Simulation summary

We ran DFT (LDA) on PtK2I3Br in Amm2 and found that its theoretical E_g^dir is 0.756 eV. When Li2HCl in R-3m (biaxially strained by +3% in the (0001) plane) is calculated with PET-OMat-S (machine-learned potential), the min. optical phonon freq. at Γ (imag. as negative) is 130.1 cm-1. When MnCu4Te4 in I-42m is calculated with HSE03, the largest atomic spin magnetic moment is 4.234 μB. When Co2MnSe4 in C2/m is calculated with SevenNet-l3i5 (machine-learned potential), the polycrystalline shear modulus in the Voigt-Reuss-Hill approximation is 37.08 GPa, the isotropic Young's modulus in the Voigt–Reuss–Hill (VRH) scheme is 94.15 GPa, the Voigt-Reuss-Hill Poisson ratio ν_VRH is 0.270, the aggregate compressional wave velocity V_P is 4.136 km s⁻¹, the polycrystalline shear wave velocity is 2.323 km s⁻¹ and the elastic Debye temperature θ_D is 300.1 K. We ran DFT-PBEsol on Co2Al in Fd-3m and found that its N(E) within ~0.2 eV of E_F is 1.311 states/eV per atom, its spin polarization around the Fermi energy is -49.99 % and its largest atomic spin magnetic moment is 1.188 μB. When Sn3InNi2 in P42/mcm is calculated with PET-OMat-S (machine-learned potential), the polycrystalline shear wave velocity is 1.820 km s⁻¹ and the elastic Debye temperature θ_D is 222.8 K. We ran rev-vdW-DF2 on Ge3Cl4Br2 in P-3m1 and found that its V/N is 27 Å^3/atom. We ran DFT-PBEsol on AgAl2S4 in P-42m and found that its min. optical phonon freq. at Γ (imag. as negative) is 73.64 cm-1.